DFT results

Sc$_{4}$C$_{3}$ (I-43d), temperature: 600, bands: hse06, carriers: electrons, doping: 19 by strained cells' stresses (r²SCAN) → longitudinal modulus used as AMSET input 212 GPa
TlICl$_{2}$ (R-3m) by HSE06 → calculated energy band gap 2.88 eV
InSn$_{2}$Cl$_{5}$ (P2$_{1}$/c) by an independent-particle absorption spectrum (r²SCAN+rVV10, shifted to HSE06's gap) → Δn(589 nm) 0.073, real part of the complex refractive index at 589 nm 2.36, calculated optical absorption edge minus bandgap 0.14 eV
K$_{3}$SrNiGe (P4/nmm) by r²SCAN → E$_{form}$ -0.22 eV/atom